Simulation summary

When a Pt substitutional on Sn in tetragonal rutile SnO2 (net spin 1 μB at charge +1 and 0 μB at charge 0) is calculated with DD-r²SCAN + one-dimensional multiphonon theory with HSE06 coupling (remark: such values missed their lab check badly, and real capture can be far faster), the direct multiphonon capture cross-section at 300 K (hole capture at charge 0) is 1.6e-15 cm².
When a pair made of a W substitutional on Hf and a vacancy on the O sublattice in m-HfO2 (on the O site with 4 Hf neighbours at a mean 2.20 Å, net spin 2 μB at charge +2 and 1 μB at charge +1, in a metastable form at charge +2) is calculated with DD-r²SCAN (remark: the host also self-traps holes; such values missed their lab check), the emission width at 0 K (hole capture at charge +1) is 0.48 eV.
When the reaction Sn-O-H* + LaCp3 → Sn-O-La(C5H5)2* + CpH (next cycle's ligand exchange; following O-H* + SnCl4 → O-SnCl3* + HCl and then O-SnCl3* + H2O → O-SnCl2(OH)* + HCl and then O-SnCl2(OH)* + H2O → O-SnCl(OH)2* + HCl and then O-SnCl(OH)2* + H2O → O-Sn(OH)3* + HCl; the grafted Sn is bonded to one O and one OH of the surface) on α-cristobalite SiO2(101) at a hydroxyl coverage of 4.9 nm⁻² (one OH per silanol Si) (1.63 nm² cell) is calculated with HSE06-D3(BJ)//r²SCAN+rVV10 (remark: not checked against measurements; the starting surface has a lower form), the adsorption energy before reaction (negative if bound) is -1.58 eV, the reaction energy (from the separated reactants to the separated products) is -0.25 eV, the reaction energy (from the separated reactants to the separated products, at the best site found) is -0.92 eV, the reaction energy (from the separated reactants to the adsorbed products, before desorption) is -1.24 eV and the desorption energy of the gaseous product is 0.98 eV.
When a pair made of a Sb substitutional and C at an interstitial site in diamond cubic Si (space group Fd-3m) (net spin 0 μB at charge +1 and 1 μB at charge 0) is calculated with hybrid DFT (HSE06) (remark: such values missed their lab check), the emission width at 0 K (electron capture at charge +1) is 0.05 eV and the emission width at 0 K (hole capture at charge 0) is 0.14 eV.
We ran r²SCAN+rVV10 on the reaction B2H6(g) → BH3* + BH3(g) (dissociative adsorption) at the two atoms of one dimer (bare Ge and bare Ge) on otherwise H-covered Ge(001)-2×1, strained by +1.5% in its plane (2.64 nm² cell) and found that its length of the new B-Ge bond in the product is 2.22 Å.
We ran LAK ΔSCF on r²SCAN geometries on a W atom (bonded to 1 H at 1.85 Å and 10 W at 2.70 to 3.24 Å; bonded to the added H; 3.1 Å into the electrode from the electrode's outer plane that the polarization points towards) at interstitial H (3.0 Å into the electrode from the electrode's outer plane that the polarization points towards) in a stack of orthorhombic Hf0.5Zr0.5O2 capacitor with W(001) electrodes (remark: atoms' shifts narrowly missed their lab check; one small model of the interface) and found that its core-level W 4f binding-energy shift (relative to the same atom without the defect) is 0.09 eV.
We ran hybrid DFT (HSE06) on Ag at an interstitial site in stibnite Sb2S3 (space group Pnma) (remark: a lower state may be missing; a further charge may be stable; this method missed its lab check) and found that its highest stable charge is 3 e and its lowest stable charge is -1 e.
We ran r²SCAN+rVV10//rev-vdW-DF2 on the reaction Al(N(CH3)2)3* + ZrCp2Cl2* → Al(N(CH3)2)3Cl* + ZrCp2Cl* on Al-terminated D023-ZrAl3(110) (remark: the same calculation in rev-vdW-DF2 missed its lab check) and found that its activation barrier from the separately adsorbed reactants is 1.28 eV.
When an O atom (neighbours In at 2.08 Å (which has 4 O), In at 2.09 Å (5 O), In at 2.13 Å (3 O); 2.43 Å from the defect) at an O vacancy (charge 0; the missing O was bonded to 2 In and 1 Ga; nearest metals In at 1.5 Å, Ga at 1.7 Å, Zn at 2.5 Å, In at 2.7 Å and Ga at 3.0 Å) in reduced-density amorphous InGaZnO4 (ρ = 4.75 g cm⁻³) is calculated with DFT (r2SCAN) (remark: not checked against measurements; a learned potential made the glass; includes a lasting rearrangement of the glass; with the core hole its sign may differ), the initial-state O 1s binding-energy shift (relative to its element's mean in the defect-free film) is 0.21 eV and the initial-state O 1s binding-energy shift (relative to the same atom without the defect) is 0.42 eV.
When a Cr substitutional on B in cubic BN (space group F-43m) (charge -1, spin 2, about Cs symmetry, nucleus: Cr with 4 N at 1.84 to 1.87 Å, part of the defect and with the most spin) is calculated with PBEsol on HSE06 geometries (remark: transition-metal guests' couplings missed their lab check; the orbital term is left out, and may be large), the isotropic ⁵³Cr hyperfine coupling a is 13.3 MHz and the axial ⁵³Cr hyperfine coupling b (A∥ = a + 2b) is 4.84 MHz.
When a Pd substitutional on Al in cubic ordered Ga0.75Al0.25P (space group P-43m) (an ordered alloy) is calculated with hybrid DFT (HSE06) (remark: less sure for a partly filled d or f shell; a charge may not be stable), the transition level above valence band (-2/-3) is 2.14 eV and the transition level below conduction band (-2/-3) is 0.14 eV.
We ran r²SCAN+rVV10//rev-vdW-DF2 on Al(CH3CH(CH2)CH3)3 adsorbed on Al/Ni-terminated NiAl(110) precovered with 1.2 iPr-amd per nm² (1.64 nm² cell, iPr-amd: N,N'-diisopropylacetamidinate) (remark: the same calculation in rev-vdW-DF2 missed its lab check on clean surfaces; it may split as it lands) and found that its adsorption energy (negative if bound) is -0.65 eV.
When an isolated Ni adatom on V(110) is calculated with r²SCAN+rVV10 (remark: this method missed its lab check on metal adatoms; the slab's magnetism may be an artefact), the adsorption energy from the free atom (negative if bound) is -4.616 eV.
We ran rev-vdW-DF2 on an ordered monolayer of the thiol C11H22S (R-SH → RS* + H*, R = undec-10-enyl, H* on a surface anion) on bare rutile TiO2(110) (2.61 molecules per nm², 1 per cell) (remark: this kind of calculation missed its lab check; sensitive to the slab's thickness; such changes were mostly too negative; protons moved, so the layer isn't quite the equation's product) and found that its change in work function on coating (the step in the vacuum level, with no band bending) is -1.21 eV.
We ran DFT (PBEsol) on H diffusion along the coincidence interface of Ru(0001) with β-Si3N4(0001) (matched at 25:3 surface cells, rotated by 30°, Si3N4 strained by 2.6% and 2.6%) (remark: the same calculation in r2SCAN missed its lab check; an idealized interface) and found that its activation energy including any defect formation (along [2-1-10]) is 0.92 eV, its activation energy including any defect formation (along [01-10]) is 0.92 eV, its activation energy in the easiest direction minus the bulk's is 0.33 eV and its activation energy in the easiest direction minus the bulk's, plus the segregation energy is -0.30 eV.
When the TS for the homogeneous vapor-phase exchange of ligands that converts WH2(O)F2 and SiH4 into WH3(O)F and SiH3F (singlet path) is calculated with ωB97X-V, the Si-F distance (forming bond) is 1.89 Å and the Si-F Mayer bond order (forming bond) is 0.53.
We ran r²SCAN+rVV10 on H2 (one molecule) on free-standing 1H-MoS2 monolayer with a V_MoS6 defect (dissociated and chemisorbed) (remark: one such state, which may not be the lowest) and found that its distance of its centre of mass from the sheet's mid-plane is 0.01 Å, its lateral distance of its centre of mass from the defect's centre is 2.14 Å, its Bader charge of the molecule's atoms together is -0.73 e, its shortest distance from the molecule's H to the sheet's Mo is 1.87 Å, its H-H distance between the molecule's formerly bonded atoms is 2.097 Å and its largest displacement of an atom of the sheet is 0.05 Å.
We ran r²SCAN-D4//ωB97X-D3(BJ) on the gas-phase silylation MoOF4 + Si2Cl6 → MoO(SiCl3)F3 + SiCl3F (remark: not checked against measurements) and found that its activation enthalpy at 298 K (from separated reactants, singlet path) is 141.0 kJ/mol.
We ran DD-PBE0 on HSE06 geometries on Ni on C's site in C (space group Fd-3m) (charge -1, spin 3/2, about Td symmetry, nucleus: Ni with 4 C at 1.77 Å, part of the defect and with the most spin) (remark: transition-metal guests' couplings missed their lab check; much of the isotropic part may be the PAW potential's error; the orbital term is left out, and may be large) and found that its isotropic ⁶¹Ni hyperfine coupling a is 29.6 MHz.
We ran rev-vdW-DF2 on an ordered monolayer of the alkyne C6H10 (R-C≡CH → RCC* + ½ H2, R = butyl) on clean Ta(110) (4.35 molecules per nm², 1 per cell) and found that its number of gauche bonds in the tails is 0 per cell, its mean number of bonds to the surface is 6 per molecule and its mean bond length from the molecule's C to the surface's Ta is 2.24 Å.
We ran r²SCAN+rVV10 on a surface Ti atom (bonded to H and 5 N; 0.1 Å above the adsorbate-free surface's top heavy atom) beside the adsorbed product of the step MeOH → OMe* + H* (MeOH dissociates at a bond to H) on bare TiN(100) (coverage 0.86 per nm²) (remark: the program warned about the relaxation's electronic state; the product may have lower forms) and found that its bond length Ti-H is 1.76 Å, its shortest bond length Ti-N is 2.11 Å and its longest bond length Ti-N is 2.23 Å.
We ran DFT (r2SCAN) on Ti on Al's site with added H near the interface of amorphous Al2O3 on amorphous InGaZnO4 (1.3 Å into the amorphous Al2O3 from interface 1) (remark: one site in one model; the passivant doesn't stay bonded at the defect; its depth differs with its charge; not checked against measurements) and found that its binding energy (positive if bound) relative to interstitial H 5.2 Å into the amorphous Al2O3 (Fermi level at the VBM of amorphous InGaZnO4) is 0.14 eV, its binding energy (positive if bound) relative to interstitial H 5.2 Å into the amorphous Al2O3 (Fermi level at mid-gap of amorphous InGaZnO4) is 0.14 eV and its binding energy (positive if bound) relative to interstitial H 5.2 Å into the amorphous Al2O3 (Fermi level at the CBM of amorphous InGaZnO4) is 0.14 eV.
We ran DFT (r2SCAN) on oxygen vacancy near the HfO2/GaN(0001) interface (0.8 Å into the amorphous HfO2 from interface 1, the Ga face, (0001), of GaN against HfO2, at a site bonded to 1 Ga + 2 Hf) (remark: one site in one model; a metastable level in HSE06; includes a wider rearrangement of the stack; not converged with the cell's size; a lower structure may be missing; the same calculation in HSE06 missed its lab check) and found that its transition level above valence band of GaN (+2/+1) is 1.38 eV.
We ran r²SCAN+rVV10//rev-vdW-DF2 on Ti(CH3)Cl2(ads) → Ti(CH3)Cl(ads) + Cl(ads) on Ti5Si3(0001) with mixed Si/Ti termination (remark: the same calculation in rev-vdW-DF2 missed its lab check; run without spin, with rev-vdW-DF2's change with spin added; the program warned about an electronic state) and found that its activation barrier from the adsorbed reactant is 0.42 eV.
When the aqueous cleavage of the In-O bond of InF2(H2O)-OIn(OH)2(H2O) (a cluster model of In2O3) by H3PO4 (3 further explicit waters, etchant at 1 mol/L, a path on which the metal first binds the new group) is calculated with PBE0-D3(BJ)/SMD//B3LYP-D4 (remark: this method missed its lab check; includes the metal's uptake of water; the metal may hold too few waters; forms with a further bridge, which can be much lower, were left out), the Gibbs energy of the reactant complex relative to the separated reactants (25 °C) is -94.6 kJ/mol, the Gibbs energy of the first transition state relative to the separated reactants (In-O forms, 25 °C) is -77.8 kJ/mol, the Gibbs energy of the intermediate relative to the separated reactants (with the bond whole and a new group other than water on the metal, 25 °C) is -104.0 kJ/mol, the Gibbs energy of the second transition state relative to the separated reactants (In-O breaks and H transfer, 25 °C) is -75.9 kJ/mol and the Gibbs energy of the product complex relative to the separated reactants (25 °C) is -87.2 kJ/mol.
We ran DFT (r2SCAN) on He at an interstitial site in cubic RuSi (space group Pm-3m) (under 1 bar of He, if no compound forms) (remark: not checked against measurements) and found that its log10 of the solubility in He atoms per host atom (100 °C) is -89.2, its log10 of the solubility in He atoms per host atom (400 °C) is -52.1 and its log10 of the solubility in He atoms per host atom (800 °C) is -34.9.
When an isolated pair of neutral Os and Ir atoms (lowest electronic state found, spin-unrestricted) is calculated with scalar-relativistic LDA (remark: unlike r2SCAN's), the net number of unpaired spins (1.2 Å apart) is 1 and the net number of unpaired spins (1.8 Å apart) is 1.
We ran rev-vdW-DF2//r²SCAN+rVV10 on the reaction In(CH3)2* → InCH3* + CH3* (decomposition of an adsorbed fragment; the group's CH3 moves to a surface Ga atom that is three or more bonds from its site, and its In atom bonds to a surface Ga atom that is three or more bonds from its site) at two bonded surface atoms (Ga-CH3 and P-In(CH3)2) on otherwise clean (110)-oriented GaP surface (1.25 nm² cell) (remark: r2SCAN+rVV10 missed its lab check on barriers) and found that its activation barrier is 0.45 eV and its reverse barrier is 0.24 eV.
When a vacancy on the Te sublattice in zinc blende ZnTe (in its lowest form at each charge) is calculated with DFT (r2SCAN) (remark: not checked against measurements), the isotropic principal value of the elastic dipole (positive if it expands the crystal) (charge +2, Fermi level at the valence band top) is 9.5 eV.
When randomly placed Nb atoms on Ni sites in orthorhombic NiSi (space group Pnma) (6.2 per 100 lattice sites, or 12% of the Ni sites) is calculated with r²SCAN on PBEsol geometries (remark: a cell changed shape, which a film might not allow; not fully relaxed), the rough share of the projected density of states at the Fermi level (on Ni) is 64 %, the rough share of the projected density of states at the Fermi level (on Si) is 15 % and the rough share of the projected density of states at the Fermi level (on Nb) is 20 %.
We ran DFT (r2SCAN) on a free-standing 0.43 nm diameter [0001] nanowire of trigonal Cu2Al3 (space group P-3m1) (5 atoms per repeat, as Al3Cu2, 300 K, current along the wire) (remark: not checked against measurements) and found that its ballistic conductance is 1.99 G₀, its ballistic conductance per cross-sectional area is 1.06 ×10¹⁵ S/m², its ratio to the bulk's ballistic conductance per area is 1.99 and its ratio to the bulk's conductivity (at the same constant relaxation time) is 1.09.
When gaseous SnMe3(NSi2H6) (name: (disilylamido)trimethyltin) is calculated with G0W0@ωB97X-D3(BJ)//ωB97X-D3(BJ) (remark: not checked against measurements), the binding energy of occupied level 14 (counted from the highest, with levels of like energy grouped) is 18.1 eV, the binding energy of occupied level 15 (counted from the highest, with levels of like energy grouped) is 22.2 eV, the binding energy of occupied level 16 (counted from the highest, with levels of like energy grouped) is 22.6 eV and the binding energy of occupied level 17 (counted from the highest, with levels of like energy grouped) is 25.1 eV.